Simulation summary

Interstitial N in MgZnO2 [Pmc21] (an ordered alloy) was studied in DD-RSH-CAM (remark: a lower state may be missing; a further charge may be stable; this method missed its lab check), where its highest stable charge q equals 3 e and its lower end of the stable charge-state range equals -1 e.